DFT results

According to DFT (PBE), a N atom occupying an O lattice site (N<sub>O</sub>) (site 6 of 8) in ordered Hf<sub>0.5</sub>Zr<sub>0.25</sub>Ti<sub>0.25</sub>O<sub>2</sub> (Pmm2, no. 25) (12.5% N doping) has a lattice constant a of 3.964 Å, a lattice constant b of 4.033 Å, a lattice constant c of 10.39 Å, a mean distance from the doped site to its 3 nearest neighbours of 2.115 Å and a change in volume per atom of 1.410 %. At the PET-MAD-S 1.6+D3(BJ) (machine-learned potential) level, a neutral Y-on-Ga antisite defect (Y<sub>Ga</sub>) in yttrium scandium gallium nitride (YSc<sub>2</sub>GaN<sub>4</sub>) (R3m, no. 160) (supercell size: 32 atoms, reference: pure elements) shows a formation energy of -2.53 eV. According to MACE-MPA-0 (machine-learned potential), Cd2HfZrO6 (R3) has a shear modulus (Hill average) of 66.08 GPa, a Young's modulus (Hill average) of 174.7 GPa, a highest zone-centre vibration of the computed cell of 720.0 cm⁻¹, an energy of mixing from CdZrO3 and CdHfO3 in the R3c structure of 1.179 meV/atom, a Poisson's ratio (Hill average) of 0.322 and a longitudinal speed of sound in a polycrystal of 5.837 km/s. According to PBE+D3(BJ), a sheet of Hf2Zr3S10 (C2/m) (2 layers) (remark: doubtful: differences from other cells or methods may come from unequal k-meshes, smearings or other settings) has a hole mass (harmonic mean over directions) of 0.263 m_e.